HfNb₂CN₂ (space group No. 71); PET-OMat-S (machine-learned potential); volume 11.5 Å³/atom
PtSeS (space group No. 156); HSE06+D3(BJ); calculated band gap 0.49 eV
ScAg₂Si₂ (space group No. 139); HISS; volume 17.4 Å³/atom
ZrZnAg (space group I4mm); PET-OMAD-S (machine-learned potential) (remark: without LO-TO splitting); top optical phonon 190 cm-1
HfSnO₄ (space group No. 65), P = 6 GPa; PBEsol; volume 12.0 Å³/atom
GaBiTe₂ (space group No. 166); HSE06; calculated smallest direct gap 0.414 eV; median energy of the optical transitions 1.487 eV
ordered Sn₀.₂₅Si₀.₇₅ (space group No. 63), -2% (001) biaxial strain; GFN1-xTB (tight binding); volume 23.3 Å³/atom
Lu₂Tl₂SSe₃ (space group No. 156); PET-OMAD-S (machine-learned potential) (remark: without LO-TO splitting); top optical phonon 231 cm-1
HfZrO4 (space group Pc); r2SCAN+D3(BJ)-ATM (remark: doubtful: it includes the strain energy of another functional's geometry); energy of formation -3.79 eV/atom
SrPt₂ZnMg (space group No. 119); optPBE-vdW; energy of formation -0.82 eV/atom
SrMgZnGa₂ (space group No. 119), -0.75% (110) biaxial strain; r2SCAN; strain normal to the (110) plane 0.502 %
ZrGaAl₂ (space group No. 139), P = 5 GPa; r2SCAN (remark: without LO-TO splitting); top optical phonon 327 cm-1
RbMgAgTe₂ (space group No. 119); HSE06 (remark: doubtful: it includes the strain energy of another functional's geometry); energy of formation -0.91 eV/atom
NiCuIn₄ (space group No. 123), cell parameters taken from NiAgIn₄; PBEsol; lowest optical phonon at the zone centre (negative if imaginary) 60.14 cm⁻¹
Y₂Ag₂Se₃S (space group No. 8), P = 4 GPa; r2SCAN+D3(BJ); mean electronic relative permittivity 7.447; long-wavelength refractive index (mean over directions) 2.729
TiNb₂ (space group No. 63); PBEsol; volume 17.1 Å³/atom